Calculated properties

crystal  system  method  remark  ground-state Bader charge of Ta [e]  Q_Bader of Ta (final state, incl. core-hole charge) [e]
bare Ta(110)  surface Ta atom (bonded to H and 10 Ta, and to P of the adsorbate; 0.1 Å above the adsorbate-free surface's top heavy atom; Ta-Ta 2.86 to 3.31 Å, Ta-adsorbate P 2.61 Å) beside reacted PH3 (split into P (on Ta) and 3 × H (on Ta)), coverage 0.81 per nm²  r2SCAN on r2SCAN+rVV10 geometries  other products may be lower  0.44  -0.29